First-principles data

## Si₂Cl₆* → SiCl₂SiCl₃* + Cl* on the Si-terminated CoSi₂(111) surface
harmonic transition-state theory on r2SCAN+rVV10//rev-vdW-DF2 results
remark: the same calculation in rev-vdW-DF2 missed its lab check on barriers
log10(k_1/s⁻¹), forward step, T = 200 °C: 3.7
log10(k_1/s⁻¹), forward step, T = 300 °C: 5.3
log10(k_1/s⁻¹), forward step, T = 400 °C: 6.3
common logarithm of the rate constant of the back reaction in s⁻¹ per site, at 300 °C and unit coverages: -4.1
log10 of the probability of reaction per surface impingement from the gas at 300 °C: -7.8

## reaction cymene* + O* → cyclo[C(CH(CH3)2)CHCHC(CH2)CHCH]* + OH* on Ru(0001), cymene: p-cymene
harmonic transition-state theory on optB88-vdW//rev-vdW-DF2 results
remark: the same calculation in rev-vdW-DF2 missed its lab check on barriers
base-10 logarithm of the per-site forward rate constant in s⁻¹ at 200 °C and unit coverages: 0.5
base-10 logarithm of the per-site forward rate constant in s⁻¹ at 300 °C and unit coverages: 2.7
base-10 logarithm of the per-site forward rate constant in s⁻¹ at 400 °C and unit coverages: 4.3
common logarithm of the rate constant of the back reaction in s⁻¹ per site, at 300 °C and unit coverages: 4.0

## surface reaction Al(N(CH₃)₂)2(ads) → Al(N(CH₃)₂)(ads) + N(CH₃)₂(ads) on RhAl(110) with Al/Rh termination
harmonic transition-state theory on RPBE//rev-vdW-DF2 results
log10(k_1/s⁻¹), forward step, T = 200 °C: 7.7
log10(k_1/s⁻¹), forward step, T = 300 °C: 8.8
log10(k_1/s⁻¹), forward step, T = 400 °C: 9.6
common logarithm of the rate constant of the back reaction in s⁻¹ per site, at 300 °C and unit coverages: 9.2

## decomposition of SiCl₂OH* to SiCl₂* + OH* on the Si-terminated (101̄1) facet of hexagonal-phase MoSi₂
harmonic transition-state theory on rev-vdW-DF2 results
remark: this method missed its lab check on barriers
log10(k_1/s⁻¹), forward step, T = 200 °C: 11.3
log10(k_1/s⁻¹), forward step, T = 300 °C: 11.6
log10(k_1/s⁻¹), forward step, T = 400 °C: 11.8
common logarithm of the rate constant of the back reaction in s⁻¹ per site, at 300 °C and unit coverages: 10.4